First-principles data

A B_{C}^0 center in LaB4C2 (space group P4/mmm) (28-atom supercell, elemental reference states) was studied in PET-OMat-S (machine-learned potential), where its formation energy equals -2.25 eV.
Within LDA, a (1 1 0)-oriented zinc-blende Si0.5Sn0.5 surface (H-terminated 10.7 Å slab) is found to have an ionization potential of 4.50 eV.
A neutral N vacancy in Cu3N (space group Pm-3m) (32-atom cell, Cu-rich) was studied in r²SCAN, where its formation energy equals 2.40 eV.
Ba2Mg4PbSb3 (space group P-4m2) was studied in PET-OMat-S (machine-learned potential) (remark: doubtful: the cell and its end members may not have kept one structure), where its ΔH_mix relative to BaMg2Pb2 (P4/nmm) and BaMg2Sb2 (P4/nmm) equals 1.356 meV atom⁻¹.